Calculated properties

compound, method, CO* coverage [ML]
Re(0001)-supported Pt₃Sn with an applied strain of +1.5% at 180 °C, RPBE energies in a Boltzmann average over cells with 0 to 3 CO, 0.00
"Cu/Rh/Ru(0001), 0 °C", RPBE energies in a Boltzmann average over cells with 0 to 3 CO, 0.24
platinum on palladium on iridium (111) at a temperature of 150 °C, RPBE energies in a Boltzmann average over cells with 0 to 3 CO, 0.25